DFT results

compound, space group, functional, remark, result
orthorhombic VOF, "Pnma, #62", r2SCAN+U, -, magnitude of the O quadrupole coupling constant 0.891 MHz; highest nuclear quadrupole resonance frequency of oxygen 0.241 MHz; F-site Vzz -8.15 ×10²¹ V/m²; EFG asymmetry parameter η at the F site 0.49
triclinic La₂Cu₂O₅, "P1̄, #2", HSE06, -, "calculated smallest direct band-gap energy Eg,dir 2.71 eV"
rhombohedral CaY₂Ag₂Al₇, "R3̄m, #166", r2SCAN, "metallic, and in good metals electrons carry most of the heat", Pugh's ductility index (B/G) 1.45; P-wave velocity VP 6.06 km/s; shear-wave speed cs 3.64 km/s; Debye sound velocity vD 4.02 km/s; Debye temp. 444 K; minimum lattice thermal conductivity 1.0 W/(m·K)
rhombohedral Rb₂MgCdCl₆, "R3̄m, #166", r2SCAN+rVV10 shifted to the HSE06 gap, -, direct absorption onset at α = 1 μm⁻¹ 5.49 eV; calculated absorption edge offset above Eg 0.39 eV; direct absorption onset at α = 10 μm⁻¹ 6.37 eV; direct absorption coefficient at 589 nm 0.00 per μm; ideal solar conversion efficiency of a 0.5 micron thick PV cell without phonon-assisted absorption 0.0 %